DFT results

ZnCd₄Se₂Te₃ (Imm2) was studied in r²SCAN+rVV10, where its hole mass (harmonic mean over directions) equals 0.238 m_e.